compound  space group  functional  modulus of elasticity in shear [GPa]  Young's modulus (Y) [GPa]  Poisson's ratio  density ρ [g/cc]  bulk modulus B [GPa]  universal anisotropy factor AU  experimental value
MgVF6  P-1  r2SCAN+U  33.1  66.6  0.00  3.15  17.4  3.1  -
TlGaSe2  I4/mcm  r2SCAN+rVV10  18.1  46.4  0.28  6.94  34.0  0.62  density 6.72 g/cm³ (TlSe type, high-pressure form II, directly measured density)